First-principles data

## Sb2SeTe2, two-dimensional (2D) nanosheet, +1% uniaxial strain along a shortest lattice vector, other dimensions held
DFT-PBEsol results
frequency of the lowest Γ-point optical mode (negative values denote imaginary frequencies): 50.10 cm⁻¹

## ZrTi2Nb2N5 (R3m, rhombohedral)
DFT-PBE results
atomic volume: 11 Å³ per atom